First-principles data

compound & space group & case & method & result \\
\hline
InGa3As4 & P-43m & Si substituting for As, 25% Si & DFT-r2SCAN & a 5.761 angstrom; average bond length at the dopant site (4 nearest neighbors) 2.455 angstrom; volumetric strain based on volume per atom -0.937 % \\
In5GaTe3Se3 & Cm & - & r2SCAN+D3(BJ) & a 7.163 angstrom; cell parameter along the b axis 12.34 angstrom; c lattice constant 8.964 angstrom; mass density 5.471 g/cm^3; average nearest-neighbor distance ⟨d$_{NN}$⟩ 2.637 angstrom; conventional unit-cell parameter β 104.4 ° \\